Compound & Symmetry & System & Theory & Remark & Result \\
\hline
AlTaHf$_2$C$_2$ & P6$_3$/mmc & helium at an interstitial site ($\mathrm{He_{i}}$) & r2SCAN & in a cell of 36 atoms & He binding energy (one added atom) -1.72 eV; volume change on inserting one He atom 3.8 Å³ \\
Zr$_5$Ca$_2$N$_8$ & C2/m & helium at an interstitial site ($\mathrm{He_{i}}$) & r2SCAN & in a cell of 30 atoms & He binding energy (one added atom) -0.40 eV; volume change on inserting one He atom 1.3 Å³ \\
NaZr8TaC8Sb2 & R-3m & interstitial He & r2SCAN & - & He binding energy (one added atom) -0.99 eV; volume change on inserting one He atom 5.3 Å³; He-induced change in net cell magnetic moment (one atom added) 0.00 μB \\
AlZr$_2$N MAX phase & - & helium at an interstitial site ($\mathrm{He_{i}}$) & r2SCAN & - & He binding energy (one added atom) -2.08 eV; volume change on inserting one He atom 5.4 Å³; He-induced change in net cell magnetic moment (one atom added) 0.00 μB \\
sodium tetratitanate & P2$_1$/m & helium at an interstitial site ($\mathrm{He_{i}}$) & r2SCAN & - & He binding energy (one added atom) -0.19 eV; volume change on inserting one He atom 2.5 Å³; He-induced change in net cell magnetic moment (one atom added) 0.00 μB \\
Ce$_4$CaN$_6$ & C2/m & helium at an interstitial site ($\mathrm{He_{i}}$) & r2SCAN & - & He binding energy (one added atom) -0.35 eV; volume change on inserting one He atom 2.1 Å³; He-induced change in net cell magnetic moment (one atom added) 0.00 μB \\
La2ScZr4S10 & C2/m & interstitial He & r2SCAN & - & He binding energy (one added atom) -0.68 eV; volume change on inserting one He atom 6.5 Å³; He-induced change in net cell magnetic moment (one atom added) 0.91 μB \\
TaKN$_2$ & Pna2$_1$ & helium at an interstitial site ($\mathrm{He_{i}}$) & r2SCAN & - & He binding energy (one added atom) -0.56 eV; volume change on inserting one He atom 4.5 Å³; He-induced change in net cell magnetic moment (one atom added) 0.00 μB \\
TiScN$_2$ & R$\bar{3}$m & helium at an interstitial site ($\mathrm{He_{i}}$) & r2SCAN & in a cell of 16 atoms & He binding energy (one added atom) -4.03 eV; volume change on inserting one He atom 5.2 Å³ \\
Zr$_3$SiC & Cmcm & helium at an interstitial site ($\mathrm{He_{i}}$) & r2SCAN & in a cell of 20 atoms & He binding energy (one added atom) -2.13 eV; volume change on inserting one He atom 2.4 Å³ \\
YNb3O6 & P6322 & interstitial He & r2SCAN & - & He binding energy (one added atom) -0.45 eV; volume change on inserting one He atom 2.1 Å³; He-induced change in net cell magnetic moment (one atom added) 0.00 μB \\
Sn$_4$Nb$_6$Hf$_4$MgC$_8$ & R$\bar{3}$m & helium at an interstitial site ($\mathrm{He_{i}}$) & r2SCAN & - & He binding energy (one added atom) -1.52 eV; volume change on inserting one He atom 4.0 Å³; He-induced change in net cell magnetic moment (one atom added) 0.00 μB \\
Zr$_4$O & R$\bar{3}$ & helium at an interstitial site ($\mathrm{He_{i}}$) & r2SCAN & - & He binding energy (one added atom) -2.43 eV; volume change on inserting one He atom 6.3 Å³; He-induced change in net cell magnetic moment (one atom added) 0.00 μB \\
Ta$_4$Hf$_2$LuN$_8$ & Cmcm & helium at an interstitial site ($\mathrm{He_{i}}$) & r2SCAN & - & He binding energy (one added atom) -0.85 eV; volume change on inserting one He atom 1.7 Å³; He-induced change in net cell magnetic moment (one atom added) 0.00 μB \\
CrFeCa$_6$N$_6$ & P$\bar{6}$ & helium at an interstitial site ($\mathrm{He_{i}}$) & r2SCAN & - & He binding energy (one added atom) -0.48 eV; volume change on inserting one He atom 2.6 Å³; He-induced change in net cell magnetic moment (one atom added) 0.00 μB \\
Ru$_6$MgSc$_4$As$_6$ & Im$\bar{3}$m & helium at an interstitial site ($\mathrm{He_{i}}$) & r2SCAN & in a cell of 17 atoms & He binding energy (one added atom) -1.94 eV; volume change on inserting one He atom 6.9 Å³ \\
Ti$_6$ScC$_3$O$_6$ & P$\bar{3}$1m & helium at an interstitial site ($\mathrm{He_{i}}$) & r2SCAN & - & He binding energy (one added atom) -0.61 eV; volume change on inserting one He atom 2.8 Å³; He-induced change in net cell magnetic moment (one atom added) 0.00 μB \\
dihafnium selenide & P6$_3$/mmc & helium at an interstitial site ($\mathrm{He_{i}}$) & r2SCAN & - & He binding energy (one added atom) -2.92 eV; volume change on inserting one He atom 7.5 Å³; He-induced change in net cell magnetic moment (one atom added) 0.00 μB \\
AlCd$_2$Pt$_5$Si$_7$ & Imm2 & helium at an interstitial site ($\mathrm{He_{i}}$) & r2SCAN & - & He binding energy (one added atom) -1.01 eV; volume change on inserting one He atom 3.1 Å³; He-induced change in net cell magnetic moment (one atom added) 0.00 μB \\
Ni$_9$Pa$_2$P & R3m & helium at an interstitial site ($\mathrm{He_{i}}$) & r2SCAN & - & He binding energy (one added atom) -2.82 eV; volume change on inserting one He atom 7.4 Å³; He-induced change in net cell magnetic moment (one atom added) 0.00 μB \\
Ta$_2$Zr$_3$Y$_2$C$_6$ & R$\bar{3}$m & helium at an interstitial site ($\mathrm{He_{i}}$) & r2SCAN & - & He binding energy (one added atom) -1.42 eV; volume change on inserting one He atom 3.8 Å³; He-induced change in net cell magnetic moment (one atom added) 1.31 μB \\
Ti$_8$ScN$_{11}$ & P$\bar{1}$ & helium at an interstitial site ($\mathrm{He_{i}}$) & r2SCAN & - & He binding energy (one added atom) -0.89 eV; volume change on inserting one He atom 2.4 Å³; He-induced change in net cell magnetic moment (one atom added) 0.00 μB \\
HfZrO4 & Cmmm & interstitial He & r2SCAN & - & He binding energy (one added atom) -1.44 eV; volume change on inserting one He atom 1.2 Å³; He-induced change in net cell magnetic moment (one atom added) 0.00 μB \\
Hf$_7$CaS$_{12}$ & C2/m & helium at an interstitial site ($\mathrm{He_{i}}$) & r2SCAN & - & He binding energy (one added atom) -0.26 eV; volume change on inserting one He atom 5.0 Å³; He-induced change in net cell magnetic moment (one atom added) 0.00 μB \\